Simulation summary

crystal  space group  case  functional  remark  conduction band minimum below the vacuum level [eV]
ZnGePAs  Cc  (010) surface, 7.8 Å film  hybrid DFT (HSE06)  -  4.37
Ba2PI  R-3m, rhombohedral  (11-20) slab, 4.7 Å thick  DFT (PBEsol)  -  1.62
RbCl2  I4/mmm  (100) surface, 9.0 Å film  DFT (r2SCAN)  -  4.29
ordered GaTe0.5S0.5  C2/m, monoclinic  sheet, 1 ML  HISS  -  3.81
IrBiS  Pca2_1, orthorhombic  (100) slab, 6.1 Å thick  DFT (PBEsol)  -  4.39
MgCd4Se5  -  (010) film, about 9 Å thick ({110} on the underlying cubic axes)  DFT (PBEsol)  -  4.24
Ra2CaSeO6  Fm-3m, cubic  (110) slab, 5.9 Å thick  DFT (PBEsol)  -  3.08
BaNiO3  P63mc  (11-20) surface, 5.6 Å film  HSE12  -  2.90
LuInI6  C2, monoclinic  sheet, 1 ML  HSE06+D3  -  4.34
BiSF  P3m1, trigonal  sheet, 2-layer stack  HSE12  doubtful  5.75
WN2  P6_422, hexagonal  (10-11) slab, 7.9 Å thick  hybrid DFT (HSE06)  -  4.83
SrTeO4  P2/c, monoclinic  (001) slab, 10.6 Å thick  hybrid DFT (HSE06)  -  3.30
ordered PbSnSe0.5Te1.5  C2/m, monoclinic  (100) slab, 21.8 Å thick  DFT (LDA)  -  4.60
ordered CdSe0.8Te0.2  I-4, tetragonal  (100) slab, 19.5 Å thick  DFT (r2SCAN)  -  4.83
ordered Cd0.8Zn0.2S0.8Te0.2  R3m, rhombohedral  (11-20) slab, 8.3 Å thick  DFT (r2SCAN)  -  4.00
Li2CaI4  C2/m, monoclinic  (010) slab, 11.4 Å thick  DFT (PBEsol)  -  2.67